ZnMg5Se6 (space group Cmmm, no. 65), Br replacing Se (Br_{Se}) (site 4 of 4), 16.7% Br by DFT-PBE → cell length a 5.483 Å, unit-cell edge length b 16.90 Å, lattice constant c 5.545 Å, average of the 6 shortest interatomic distances from the doping site 2.845 Å, volume change per atom 3.853 %
Hf2Ti2CN3 (space group R3m), Zr substituting for Hf (next to 6 N), 25% Zr by DFT-PBE → DOS within ~0.4 eV of E_F 0.336 states/eV per atom
(010)-oriented monoclinic HfO2 surface (space group P21/c, no. 14), 5.2 Å film by MACE-MPA-0+D3(BJ) (machine-learned potential) → surface energy per unit area 2.77 J/m^2
(110)-oriented NaCl-type ThS surface, 8.0 Å film by SevenNet-0 (machine-learned potential) → surface energy per unit area 0.81 J/m^2
GaInO3 (space group Cm, no. 8) by HSE06@PBE → calculated largest energy gap near the Fermi level 2.990 eV, calculated gap between the highest occupied and lowest unoccupied levels 2.990 eV; vs measured: GaInO3 (β-Ga2O3 type, C2/m): band gap = 3.3 eV (approximate)
TaNbC (space group P3m1), (11-20) surface, 4.7 Å film by DFT-PBE → avg. NN distance r_NN 2.106 Å, height difference between the highest and lowest nuclei in the film 2.998 Å, minimum atomic pair distance r_min 2.074 Å
InTe (space group R3m, no. 160), nanosheet, 3 layers by LAK (remark: doubtful) → conduction band minimum below the vacuum level 3.81 eV
PtMo2TiS8 (space group P3m1, no. 156), neutral S antisite on the Mo site (S_{Mo}) (site 1 of 2), 36-atom cell by DFT-PBE → DOS within ~0.4 eV of E_F 0.407 states/eV per atom